{"formula": "Os", "sg": "P63/mmc", "case": "C migration by the interstitial mechanism, at the highest saddle for diffusion in three dimensions, C next to 3 Os", "xc": "r²SCAN", "nearest C–Os separation [Å]": 1.86, "distance from C to the nearest ideal Os lattice site [Å]": 1.57, "jump length of C [Å]": 1.65}